compound  space group  case  functional  remark  result
Si3GeAs4O2  P1  -  mBJ  -  reciprocal of the direction-averaged inverse hole effective mass 0.642 m₀
SiSn  Imm2  (100) surface plane, film thickness: 6.3 Å, termination: H  PBEsol  -  ionization energy 4.7 eV
lithium niobite (LiNbO2)  -  F at the O position, substituted fraction x = 1/16  LDA  doubtful  net spin magnetic moment per cell 0.125 μ_B; largest atomic spin magnetic moment 0.017 μ_B
titanium monoselenide  Pnma  -  r²SCAN  -  D(E) averaged from about 0.2 eV below to about 0.2 eV above EF 0.526 states/eV per atom